Simulation summary

## hydroxylated monoclinic HfO2(-111), with 2.3 terminal OH and 2.3 bridging OH per nm², Ga atom (bonded to 3 C, and to O of the surface) of intact adsorbed GaEt3, coverage 0.76 per nm²
PBEsol ΔSCF on r2SCAN+rVV10 geometries results
remark: not checked against measurements
core-level Ga 2p3/2 binding-energy shift (relative to Ga bonded to 3 C in gaseous GaEt3): -1.82 eV

## O₂_i molecule in a-In-Ga-Zn-O at an In:Ga:Zn atomic ratio of 2:1:2, relative to gas-phase O₂ with the Fermi level at the bottom of the conduction band, in the configuration beside a void that for defect charge 0 is triplet O₂, one oxygen atom bonded to zinc at 2.45 Å and the other to no metal
HISS results
remark: a learned potential made the glass; not checked against measurements, and a related check on crystals missed; without dispersion; one site in one model
defect formation energy E^f[X^q] for q = -1: 0.35 eV
defect formation energy E^f[X^q] for q = -2: -0.30 eV

## sinoite (Si₂N₂O), substitutional titanium impurity at the silicon site, charge -2, spin 1, about C1 symmetry, nucleus: Si with 1 O at 1.64 Å and 3 N at 1.65 to 1.75 Å, 3.07 Å from the atom with the most spin
r2SCAN on HSE06 geometries results
remark: this charge is never the stable one; the ground state is unsure; the isotropic part lacks core polarization
Si-29 contact hyperfine constant: -28.6 MHz
axial spin-dipolar term b of the ²⁹Si A-tensor (A∥ = a_iso + 2b): -0.82 MHz

## surface reaction Ti(CH₃CH(CH₃)O)3(ads) → Ti(CH₃CH(CH₃)O)2(ads) + CH₃CH(CH₃)O(ads) on Al₃Ti(110) with Al termination
harmonic transition-state theory on optB88-vdW//rev-vdW-DF2 results
remark: the same calculation in rev-vdW-DF2 missed its lab check on barriers
log10 of the forward rate constant in s⁻¹ at 200 °C: 2.5
log10 of the forward rate constant in s⁻¹ at 300 °C: 4.2
log10 of the forward rate constant in s⁻¹ at 400 °C: 5.4
log10 of the site-normalized backward rate constant in s⁻¹ at unit coverages, 300 °C: 8.4

## bare Cu(111) surface, RuO4 adsorbed on a full inhibitor layer of (dimethylamino)dimethyl(octyl)silane (bound by SiMe2(nOct)(NMe2) → SiC12H28N* + ½ H2; 1.3 per nm²), surface cell area 1.48 nm²
transition-state theory on r2SCAN+rVV10 results
remark: not checked against measurements; with estimated vibrations
Arrhenius parameter Ea of molecular desorption at 250 °C: 4.00 eV
log10 of the attempt frequency for molecular desorption in s⁻¹ at 250 °C: 17.0
decadic logarithm of the molecular desorption rate constant in s⁻¹ at 150 °C: -30.6
decadic logarithm of the molecular desorption rate constant in s⁻¹ at 250 °C: -21.5
decadic logarithm of the molecular desorption rate constant in s⁻¹ at 350 °C: -15.3

## Al₂O₃/4H-SiC(0001) interface, O atom (bonded to 2 Al at 1.74 to 1.79 Å with an angle of 114°; 3.1 Å into the amorphous Al2O3 from the interface at the Si face (0001) of 4H-SiC) in a stack
PBEsol ΔSCF on HSE06 geometries results
remark: atoms' shifts narrowly missed their lab check; one small model of the interface
O 1s binding energy shift relative to the average inside the amorphous Al₂O₃: -1.33 eV
O 1s BE shift due to initial-state effects, relative to the average BE inside the a-Al₂O₃ layer: -0.90 eV
screening contribution to the O 1s binding energy shift relative to the average in the amorphous Al₂O₃ interior: -0.43 eV

## amorphous InGaZnO4 (cooled at 270 K/ps), metal with a share of the trapped electrons at an O vacancy (charge 0)
LAK ΔSCF on r2SCAN geometries results
remark: not checked against measurements; a learned potential made the glass; some sites aren't minima in HSE06; some sites include a lasting rearrangement of the glass
mean In 3d core-level binding-energy shift over the 7 sites bonded to 5 O (relative to the In mean in the defect-free film): -0.18 eV
mean Zn 2p core-level binding-energy shift over 11 Zn sites (relative to the Zn mean in the defect-free film): 0.16 eV
lowest Zn 2p binding energy shift among 11 Zn sites with respect to the Zn average in the defect-free film: -0.43 eV
maximum ΔEB(Zn 2p) over 11 Zn-occupied sites, referenced to the mean for Zn in the defect-free film: 0.93 eV
site-to-site variation (1σ) in the Zn 2p core-level shift across the 11 sites where the atom in question is Zn: 0.42 eV

## Cu₂O(100) with 5.6 bridging OH/nm² (model of native copper oxide), reaction MoCp2H2 → MoH(C5H5)2* + H* (MoCp2H2 = bis(cyclopentadienyl)dihydridomolybdenum), surface cell area 1.43 nm²
HSE06-D3(BJ)//r2SCAN+rVV10 results
remark: r2SCAN+rVV10 missed its lab check on barriers; a lower path may exist
activation energy from the adsorbed state: 2.16 eV
TS energy relative to separated reactants: 0.98 eV

## wurtzite Al0.67Sc0.33N with Ga on 8.33% of the cation sites, (0001) film at +2% biaxial strain, one quasi-random Al28Sc16Ga4N48 cell
r2SCAN+rVV10 results
mean basal-plane Born effective charge of N (⊥ c): -2.77 e
average Born effective charge of N along the c axis: -3.00 e

## benzaldehyde adsorbed on amorphous SiO2 with 2.1 OSiMe3 and 2.1 OH per nm², undissociated, 0.69 molecules/nm²
r2SCAN+rVV10 results
remark: one small patch, and a learned potential made the glass; the surface is metastable, as it has a lower form; at best metastable, as a reacted form is lower in r2SCAN+rVV10
closest H···O hydrogen-bonding contact, surface O-H as donor: 1.68 Å
largest change in carbon-carbon bond length on adsorption: -0.017 Å
largest change in C–O bond distance upon adsorption: 0.012 Å

## NbSnS₂ [No. 194], geometry optimized at the r²SCAN level
r2SCAN meta-GGA results
⟨vF⟩: 9.00 ×10⁵ m/s

## hexagonal La2O3 [P-3m1], Zn migration by the interstitial mechanism, path: the lowest for long-range travel within one plane, charge 0
r2SCAN meta-GGA results
remark: not checked against measurements
minimum eigenvalue of ΔPij = Pij(saddle) − ⟨Pij(ground state)⟩, averaged over orientations, P being the elastic dipole tensor (positive for expansion): 2.1 eV
intermediate principal value of the saddle-point elastic dipole tensor relative to the orientation-averaged ground state (positive = expansive): 11.4 eV
largest principal value of the saddle-point elastic dipole tensor relative to the orientationally averaged ground-state dipole tensor (positive for lattice expansion): 22.5 eV

## gaseous RuH2(CO)4
ωB97M-V//PBE0-D3(BJ) results
ground-spin-state multiplicity: 1

## wurtzite AlN [P63mc], Cl on N's site, charge +2, no free-carrier scattering, 1e20 defects/cm³, averaged over directions
PBEsol (partly with r2SCAN force constants) + T-matrix and Boltzmann transport results
remark: the same calculation in r2SCAN missed its lab check on dopants that give free carriers
phonon thermal conductivity at 300 K with the defect's mass mismatch but unchanged force constants: 246 W/m-K

## a free-standing (10-10) film of 9 cation layers cut from α (corundum, R-3c) Al2O3, indexed on a 4.8 × 4.8 × 13.0 Å cell, bare
one-shot HSE06 on r2SCAN+rVV10 orbitals and geometries results
remark: not checked against measurements; the k-mesh can miss a band edge
mean ionization potential (IP) of the top and bottom surfaces: 8.08 eV
electron affinity χ (two-surface average): 2.53 eV
calculated E_gap (counting any surface states): 5.55 eV

## tetragonal (P42/nmc) HfO2 with Mn on 9.38% of the cation sites and compensating vacancies on 4.69% of the O sites, stress-free, one quasi-random Hf29Mn3O61 cell
r2SCAN+rVV10 results
remark: the tetragonal cell is distorted, and is tetragonal only on average
mean Mn charge state from Bader partitioning, positive for electron loss: 1.53 e
mean Hf charge state from Bader partitioning, positive for electron loss: 2.73 e
mean O charge state from Bader partitioning, positive for electron loss: -1.37 e

## antipolar orthorhombic (Pbca) HfO2 with Zr on 25% of the cation sites, with the dopants filling adjacent cation planes in turn, normal to the polar phase's a axis, fully relaxed Hf₂₄Zr₈O₆₄ supercell
r2SCAN+rVV10 results
remark: not checked against measurements
relative energy with respect to the ferroelectric Pca2_1 phase: -18.4 meV per formula unit

## interstitial Co in amorphous HfSiO₄, averaged over the lowest-energy site in each cell
HSE06 on r2SCAN geometries results
remark: not checked against measurements; a learned potential made the glass
trap level Et − Ev (3+/2+): 0.59 eV
trap level Et − Ev (2+/+): 3.64 eV

## bare W(110), reaction SiMe2(NMe2)2 → C6H17N2Si* + H* (by C-H scission; SiMe2(NMe2)2 = bis(dimethylamino)dimethylsilane), 1.13 nm² cell, gas at 10 Pa
transition-state theory on optB88-vdW//r2SCAN+rVV10 results
remark: r2SCAN+rVV10 missed its lab check on sticking probabilities; assumes that the H is carried off; with estimated vibrations
log10(r_net / s⁻¹) per site at 150 °C, competing reactions neglected: 4.3
log10(r_net / s⁻¹) per site at 250 °C, competing reactions neglected: 4.3
log10(r_net / s⁻¹) per site at 350 °C, competing reactions neglected: 4.2
log10(r_net / s⁻¹) per site at 450 °C, competing reactions neglected: 4.1

## osbornite (TiN), missing titanium atom
r2SCAN meta-GGA results
remark: not checked against measurements
principal value of the isotropic elastic dipole tensor, P (positive = expansive): -5.8 eV

## adsorbate-free Mo(110) against non-crystalline Si₃N₄ with 4.3 NH₂ and 4.3 NH per square nanometre, initial uptake of tricarbonyl(cycloheptatriene)molybdenum after the inhibitor 3-hexyne (100 Pa; a layer with a one-molecule gap in each cell wherever it stays), 10 Pa precursor partial pressure
transition-state theory on rev-vdW-DF2//r2SCAN+rVV10 (no better than guessing on published processes) results
remark: this method missed its lab check on sticking probabilities; first steps on ideal surfaces, not a film's selectivity; one patch of a glass that a learned potential made; the slab has a lower form; this approach missed its lab check on selectivity; uptake on Mo(110) is rough
base-10 logarithm of the uptake rate on Mo(110) relative to Si₃N₄ at 150 °C: 15.4
base-10 logarithm of the uptake rate on Mo(110) relative to Si₃N₄ at 250 °C: 13.5
base-10 logarithm of the uptake rate on Mo(110) relative to Si₃N₄ at 350 °C: 12.0

## amorphous Si₃N₄ with NH₂ and NH surface densities of 4.3 and 4.3 nm⁻², etch step (*N)3SiF + H2O(g) → (*N)2SiF(OH) + *NH (H2O breaking the Si-N back bond), attack on the 1.74 Å bond of the Si with pre-reaction bonds to F (1.61 Å) and N (1.74, 1.74, 1.75 Å), in a cell of 1.16 nm²
HSE06-D3(BJ)//r2SCAN+rVV10 results
remark: not checked against measurements; one patch of a glass that a learned potential made; one site of one small amorphous model; the surface is metastable, as it has a lower form
adsorption energy E_ads before reaction (negative = exothermic): -0.58 eV

## Th at the Σ3 (111)[1-10] symmetric tilt grain boundary in fcc Ir, one solute atom per 0.77 nm²
r2SCAN meta-GGA results
remark: not checked against measurements
solute segregation energy at the fracture surface, lowest-energy site of both surfaces, relative to a substitutional site in bulk Ir (negative means attraction to the surface): -4.38 eV

## gaseous NbBr4, name: niobium tetrabromide
ωB97M-V//ωB97X-D3(BJ) results
remark: not checked against measurements
IE_ad: 7.68 eV
vertical electron affinity: 2.51 eV
EA (adiabatic): 2.92 eV
vertical detachment energy of the anion: 3.17 eV

## Si₂H₆* → 2 SiH₃* on F-precovered Mo(110) (7.1 F/nm²), supercell area of 1.12 nm²
harmonic transition-state theory on r2SCAN+rVV10//rev-vdW-DF2 results
remark: the same calculation in rev-vdW-DF2 missed its lab check on clean surfaces' barriers; the layer rearranges into a higher form than its reference, and a lower one may exist; further bonds break past the saddle
log10 of the reactive sticking coefficient at 300 °C, neglecting site blocking by the layer: 0.0

## otherwise H-terminated Si(001)-(2×1), reaction C2H4(g) → C2H4* (addition to dangling bonds; one C atom bonds to each site) at the two atoms of one dimer (bare Si and bare Si), 2.36 nm² supercell
RPBE//r2SCAN+rVV10 results
remark: not checked against measurements
E_ads before reaction (negative = bound): -0.08 eV
product energy referenced to the separated reactants: -1.71 eV

## SnSr [No. 63], r²SCAN geometry, c < a < b setting
DFT (PBEsol) results
⟨vF⟩: 5.07 ×10⁵ m/s

## thermal ALD of TiSi2 on Si-terminated C54-TiSi2(111) from TiI4, then SiH4, then H2, doses: 10 Pa for 2 s then 100 Pa for 10 s then 100 Pa for 10 s, with 5 s purges
a mean-field microkinetic model on optB88-vdW//rev-vdW-DF2 (worse than guessing on published processes) results
remark: this model missed its lab check; some by-products' volatility is assumed; saturation is unsure, as dense layers rebuild the surface; no growth of TiSi2; that may be false, as this functional puts deposition too far uphill; not yet steady
net Si GPC at 100 °C: 0.0054 atoms/nm²
net Ti GPC at 100 °C: 0.00 atoms/nm²

## aqueous-phase reaction between H₂O and Si(OH)₃(OP(O)(OH)₂) producing H₃PO₄ and Si(OH)₄, 1 mol dm⁻³ in pure water, undissociated forms, no explicit solvent
ωB97M-V/C-PCM//B3LYP-D4 results
remark: checked against only a few measurements
reaction free energy at 25 °C: -5.6 kJ mol⁻¹

## oxygen interstitial (O_i) in amorphous In-Zn oxide with In:Zn = 1:1, at a site where it rests at charge 0 as a peroxide ion, with O bonded to Zn at 2.04 Å, In at 2.19 Å, In at 2.21 Å, and O bonded to Zn at 2.16 Å, In at 2.23 Å
HSE06 hybrid DFT results
remark: a learned potential made the glass; not checked against measurements, and a related check on crystals missed; a single hole may be bound too weakly; one site in one model
effective electron–electron correlation energy U: -0.16 eV

## the product complex of the gas-phase ligand exchange AlH(CH3)2 + SiH2Cl2 → AlH2(CH3) + SiHCl2CH3, singlet
ωB97X-D3(BJ) results
relative entropy at 298 K and 1 bar (vs. separated reactants): -161.1 J/(mol K)
bond length d_Al–Cl of the additional bond between the two reacting species: 2.53 Å
Mayer bond order (MBO) of the additional Al–Cl bond linking the reactants: 0.33
Hirshfeld charge of the first reactant fragment: -0.04 e

## amorphous Ta2O5, one H2 molecule, at one cell's bottleneck, in a ring of 8 Ta and 8 O atoms, centred 1.5 Å from the nearest atom of the undisturbed glass, closest contact H to O 1.86 Å, at the transition state
r2SCAN+rVV10 results
remark: a learned potential made the glass; bonds of the glass change; a lower path may be missing; the top is approximate, as no saddle converged
QTAIM charge of the molecule: 0.04 e
length of the intramolecular bond (r_intra): 0.768 Å
displacement of the most displaced atom of the amorphous host: 1.30 Å
energy cost of deforming the glass: 0.76 eV